Calculations on RbNa2F3 in Immm with GGA-PBEsol yield an εs of 7.1.
Calculations on Bi2O2S in Pnnm (at 16 GPa) with r2SCAN meta-GGA yield an εs of 58.6.